| compound | symmetry | system | method | remark | result |
|---|---|---|---|---|---|
| AlN | - | Si at the N position, charge 0, spin 1/2, about C1 symmetry, nucleus: Al with 4 N at 1.87 to 1.90 Å, 4.84 Å from the atom with the most spin, mean of 2 alike | PBEsol on HSE06 geometries | rough, as it's sensitive to the k-mesh; the isotropic part lacks core polarization | a_iso(²⁷Al) 6.36 MHz; ²⁷Al anisotropic hyperfine constant b (A∥ = a + 2b) 1.93 MHz |
| reaction SiCl* → Cl* + Si* on Si-terminated hexagonal MoSi2(10-11) | - | - | harmonic transition-state theory on RPBE//rev-vdW-DF2 | - | log10(k_f/s⁻¹) at 200 °C 4.1; log10(k_f/s⁻¹) at 300 °C 5.6; log10(k_f/s⁻¹) at 400 °C 6.6; log10 of the site-normalized backward rate constant in s⁻¹ at unit coverages, 300 °C 6.1 |
| gaseous BMe2Et | - | name: ethyldimethylborane | r²SCAN-D4//ωB97X-D3(BJ) | - | adiabatic IP 8.98 eV |
| alpha-AlF3 | R-3c | Zn interstitial | HSE06 | a lower state may be missing; this method missed its lab check on levels | no-phonon line energy for hole trapping by the defect in charge state +1 6.46 eV; reorganisation energy λ for hole capture by a centre of charge +1 2.03 eV; avg. phonon energy (h⁺ capture at q = +1) 57 meV; S (Huang–Rhys, lower bound) for h⁺ capture at q = +1 35.4; classical barrier height E_b for nonradiative h⁺ capture at q = +1 2.42 eV; emission peak energy for radiative hole capture in charge state +1 4.43 eV |
| a-GaZnO (Ga:Zn = 1:2) | - | O atom (bonded to 2 Ga and 2 Zn; to 2 Ga and 1 Zn without the defect; 2.70 Å from the defect) at interstitial H (charge -1; as H on metal; nearest metals Zn at 1.6 Å, Zn at 1.8 Å, Ga at 2.8 Å, Ga at 2.9 Å and Ga at 3.1 Å) | r²SCAN | such values missed their lab check; a learned potential made the glass; usually not the lowest form at this charge | electric quadrupole coupling constant C_Q of the O-17 nucleus 4.09 MHz; asymmetry parameter of the nuclear quadrupole interaction 0.37 |
| the gas-phase dissociation Nb(O)H2 → NbH2 + O | - | - | PBE0-D3(BJ)//ωB97X-D3(BJ) | not checked against measurements | D_0 7.54 eV |
| an O vacancy with 2 La in place of 2 Hf beside it near the interface of amorphous HfO2 on amorphous In2O3 | - | 5.4 Å into the amorphous HfO2 from interface 1 | HSE06 | one site in one model | total spin magnetisation in charge state 0 0.00 μ_B |
| amorphous mixed oxide of indium, gallium and zinc in the atomic proportions 10:1:1 | - | O atom (bonded to 3 In and 1 Zn; 2.86 Å from the defect) at an O vacancy holding two H (charge +2; as one H on metal and a hydroxyl; the missing O was bonded to 3 In and 1 Zn; nearest metals In at 1.9 Å, In at 2.3 Å, Zn at 2.6 Å, In at 2.8 Å and In at 3.4 Å) | r²SCAN | not checked against measurements; a learned potential made the glass; without the cell's charged background, about 0.2 eV higher per unit of positive charge; with the core hole its sign may differ | initial-state ΔBE(O 1s) vs. the O mean in the defect-free film -0.02 eV; O 1s BE shift (initial state only, same atom, defective minus pristine) 0.26 eV |
| gaseous TeH(OMe) | - | name: hydrido(methoxo)tellurium | ωB97X-D3(BJ) | - | center–ligand internuclear distance R(Te–H) 1.661 Å; R_Te–O 1.951 Å; angle subtended at Te by H and O 95 deg |
| Al3Zr | I4/mmm | 0.2 at.% excess Zr, D023 structure | RPBE + dilute-defect thermodynamics | the same calculation in r2SCAN missed its lab check on diffusion in compounds; a lower path may exist | apparent c-axis diffusion activation energy at 300 °C, Al antisite–vacancy complex mechanism, formation plus migration 10.29 eV; effective activation energy for divacancy-mediated diffusion along the c axis at 300 °C (formation + migration) 6.13 eV; effective activation energy of Al interstitial diffusion along the c axis at 300 °C (formation + migration) 3.81 eV; effective activation energy of Zr interstitial diffusion along the c axis at 300 °C (formation + migration) 6.45 eV |
| H-terminated Si(001)-(2×1) | - | band of the wag of GeH2 bonded to two Si (mixed with the twist of GeH2 bonded to two Si; one mode per cell) at the reacting site before the step H* + H* → H2(g) (with both atoms from the first of two neighbouring top atoms that aren't dimerised (SiH-H and GeH-H); each site atom also has an outer H), 2.4 nm² cell | rev-vdW-DF2 | - | harmonic frequency 559 cm^-1 |
| hydrogen-passivated Si0.5Ge0.5(100)-2×1 surface (one H on each dimer atom) | - | C atom (in C7H7O; bonded to H and 2 C; one of 5 alike) of reacted benzaldehyde (turned into C7H7O (with H from the slab, on Si)), coverage 0.82 per nm² | PBEsol ΔSCF on r²SCAN+rVV10 geometries | not checked against measurements; one random arrangement of the alloy; other products may be lower | core-level C 1s binding-energy shift (relative to C bonded to H and 2 C in gaseous benzaldehyde, 1.38 and 1.39 Å from its heavy neighbours) -1.56 eV |
| beta-N4Si3 | P63/m | Y at the Si position, charge -1, no free-carrier scattering, 1e20 defects/cm³, 300 K, relaxation-time approximation | r²SCAN + T-matrix and Boltzmann transport | this method missed its lab check on dopants that give free carriers; the defect's scattering is probably a little low; this method makes the pure crystal's conductivity far too high | frequency below which phonons carry 50% of the heat 4.0 THz; phonon mean free path at 50% cumulative thermal conductivity 53 nm |
| gas-phase reaction InCl3(NHMe2) → InCl3 + HNMe2 | - | - | PBE0-D3(BJ) | - | interatomic distance from indium to the nitrogen atom of the leaving ligand in the reactant 2.271 Å; total Wiberg-Mayer bond order to the leaving ligand 0.39; relaxed force constant of the breaking bond 111 N/m; atoms-in-molecules (AIM) charge on the leaving ligand in the reactant 0.16 e; ΔE_elec for dissociation into unrelaxed fragments 170 kJ mol⁻¹ |
| cubic GaP | F-43m | O_P at the (111) intrinsic stacking fault, charge +1 | HSE06 on r²SCAN geometries (VASP) | not checked against measurements; uncertain by about 0.005 eV from the potential step across the fault | dopant segregation energy at the site closest to the fault plane, taken from the side of the polar fault with the lower dopant energy, negative values meaning segregation is favored -0.017 eV; dopant segregation energy at the most favorable site near the fault, taken from the side of the polar fault with the lower dopant energy, negative values meaning segregation is favored -0.029 eV |
| the gas-phase ligand exchange WF6 + BH3 → WHF5 + BH2F | - | - | PBE0-D3(BJ)//ωB97X-D3(BJ) | not checked against measurements | heat of reaction ΔH at 298 K 20.4 kJ mol⁻¹ |
| cubic AsGa | F-43m | P_As at the (111) CTB, a rotation twin, charge 0 | r²SCAN (VASP) | not checked against measurements; no larger than its uncertainty | change in the fault energy per 1% of sites (of the As sites, estimated for a dilute random solution) 0.0 mJ/m² |
| O vacancy near an interface of the Hf0.5Zr0.5O2/SiO2/Si(001) stack | - | 0.9 Å into the amorphous Hf0.5Zr0.5O2 from interface 3, the second interface of SiO2 with Hf0.5Zr0.5O2, at a site bonded to 1 Si + 2 Zr | HISS | one site in one model; the glass itself may hold the carrier; includes a wider rearrangement of the stack; not converged with the cell's size; a lower structure may be missing; the same calculation in HSE06 missed its lab check | trap energy E_T − E_V for the +2/0 transition, referenced to the Si valence band 0.86 eV |
| Al vacancy on the Al/Sc-terminated (211) surface of L1_2 Al3Sc | - | ideal cut, lowest-energy termination | RPBE | the same calculation in r2SCAN missed its lab check on pure metals' adatoms; a lower path may exist | barrier height for migration crosswise to [01-1] 2.22 eV; Arrhenius activation energy for diffusion (formation + migration) at right angles to [01-1], stoichiometric material at 300 °C 2.88 eV |
| gaseous MoOCl4 | - | name: tetrachlorooxomolybdenum | r²SCAN-D4//ωB97X-D3(BJ) | not checked against measurements | IP_vert 10.43 eV; adiabatic IP 10.06 eV; electron affinity at the fixed neutral geometry 3.75 eV; adiabatic electron affinity 4.06 eV; vertical detachment energy of the anion 4.13 eV |
| isolated Li⁰–Br⁰ atom pair | - | lowest electronic state found, classical scattering by the repulsive part of the potential, by centre-of-mass energy | scalar-relativistic LDA | not checked against measurements | momentum-transfer cross section at 100 eV 1.85 Å²; momentum-transfer cross section at 300 eV 0.932 Å²; momentum-transfer cross section at 1000 eV 0.375 Å²; momentum-transfer cross section at 3000 eV 0.138 Å² |
| bare W(110) surface | - | surface W atom (bonded to 10 W, and to Cl of the adsorbate; level with the adsorbate-free surface's top heavy atom; one of 3 alike) beside reacted SiMe3Cl (split into C3H9Si (on W) and Cl (on W)), coverage 0.88 per nm² | r²SCAN+rVV10 | other products may be lower | d_min(W–W) 2.68 Å; maximum W–W bond length 3.19 Å; W(surface)-Cl(adsorbate) bond distance 2.58 Å |
| gaseous Ru(C2H4)(CO) | - | name: carbonyl(ethylene)ruthenium | r²SCAN-D4//ωB97X-D3(BJ) | not checked against measurements | vertical detachment energy of the anion 1.56 eV |
| gas-phase reaction MoO2Br2 + Si(NH2)(OSiH3)3 → MoO(NHSi(OSiH3)3)(OH)Br2 | - | second reactant: a molecular model of an amino group on oxide; surface modeled: silicon oxynitride | ωB97X-D3(BJ) | - | Mo Hirshfeld charge (first reactant) 0.83 e; d(H–N) of the reacting bond in the second reactant 1.01 Å; Mayer bond order of the reacting H-N bond in the second reactant 0.93 |
| O vacancy near the interface of m-HfO2(001) on a-SiO2 | - | 3.4 Å into the amorphous SiO2 from interface 1, at a site bonded to 2 Si | r²SCAN | one site in one model; the same calculation in HSE06 missed its lab check | height of the +2/0 charge-state transition level above the valence band maximum of monoclinic HfO2 1.58 eV |
| Si substituting for Ru at the coincidence interface of RuAl(110) with Ti-terminated TiN(111) | - | one solute atom per 1.64 nm², matched at 13:21 surface cells, rotated by 11.3°, TiN strained by 1.7% and -1.2% | r²SCAN | not checked against measurements; an idealized interface, with no sites tried inside the TiN; the conductor would break within itself first | bulk-to-free-surface segregation energy of a substitutional solute, bulk RuAl to RuAl fracture surface (negative ⇒ segregation favoured) -1.54 eV |
| gaseous Co(MeCp)⁻ | - | quartet, anion of: (methylcyclopentadienyl)cobalt | B2GP-PLYP-D3(BJ)//ωB97X-D3(BJ) | the doublet is spin-contaminated, so the true gap may differ much | electronic energy difference E(doublet) − E(quartet) 0.28 eV |
| Mo | Im-3m | free-standing 1.78 nm thick (110) film, 8 atomic layers, with 7.1 F atoms/nm² adsorbed in an ordered layer on the top face | PBEsol on rescaled r²SCAN geometries | not checked against measurements | [E(slab + n F) − E(slab) − (n/2) E(F2)]/n without ZPE -4.06 eV |
| wurtzite GaN | P63mc | vacancy of Ga next to interstitial H, charge +1, spin 3/2, about Cs symmetry, nucleus: N with 4 Ga at 1.94 to 1.96 Å, 2.99 Å from the atom with the most spin, mean of 4 alike | HSE06 | a state with opposed spins is lower; the ground state is unsure | ¹⁴N Fermi contact hyperfine constant 1.47 MHz; dipolar hyperfine coupling T of ¹⁴N (A∥ = A_iso + 2T) 0.83 MHz; C_Q(¹⁴N) 0.20 MHz; nuclear quadrupole coupling asymmetry η 0.42; Voronoi spin population of the atom 0.043 electrons; atomic s spin population ρ_s (PAW sphere) 0.002 electrons |
| amorphous In-Ga-Zn oxide (In:Ga:Zn = 2:3:1) | - | In atom (neighbours O at 2.04, 2.06, 2.06, 2.13 and 2.64 Å; nearest metal Zn at 2.81 Å; 4.97 Å from the defect) at an O vacancy (charge +1; the missing O was bonded to 2 In and 1 Ga; nearest metals Ga at 1.8 Å, In at 2.5 Å, In at 2.5 Å, Zn at 2.9 Å and Ga at 3.0 Å) | LAK on r²SCAN geometries | a learned potential made the glass; it may ionize in a larger cell; this form is never the stable one in HSE06 | s contribution to the local spin moment in the PAW sphere 0.009 electrons; atomic p spin population (PAW sphere) 0.005 electrons; d component of the site-projected spin magnetisation (PAW sphere) 0.000 electrons |
| pair of bare Cu(111) and, as its reference, amorphous HfO2 with 6.7 OH/nm² | - | initial uptake of (cyclopentadienyl)tris(dimethylamido)hafnium after the inhibitor butylphosphonic acid (100 Pa; a layer with a one-molecule gap in each cell wherever it stays), precursor at 10 Pa | transition-state theory on optB88-vdW//r²SCAN+rVV10 (no better than guessing on published processes) | r2SCAN+rVV10 missed its lab check on sticking probabilities; first steps on ideal surfaces, not a film's selectivity; one patch of a glass that a learned potential made; this approach missed its lab check on selectivity; uptake on Cu(111) is rough; uptake on HfO2 is rough | log10[uptake rate on Cu(111) / uptake rate on HfO2] at 150 °C -19.2; log10[uptake rate on Cu(111) / uptake rate on HfO2] at 250 °C -16.6; log10[uptake rate on Cu(111) / uptake rate on HfO2] at 350 °C -13.6 |
| elementary step Mo((CH3)3CNH)(NH)* → Mo(NH)* + (CH3)3CNH* over β-Mo2N(001) with mixed Mo/N termination | - | - | harmonic transition-state theory on optB88-vdW//rev-vdW-DF2 | the same calculation in rev-vdW-DF2 missed its lab check on barriers; no saddle was found on the path | log10(k_f/s⁻¹) at 200 °C 1.6; log10(k_f/s⁻¹) at 300 °C 3.8; log10(k_f/s⁻¹) at 400 °C 5.4 |